Crystal & Space group & System & Theory & Density of states within about 0.2 eV of the Fermi level [states/eV per atom] \\
\hline
Ag2GaAl6 & C2/m & (100) surface, 16.9 Å film & PBEsol & 0.450 \\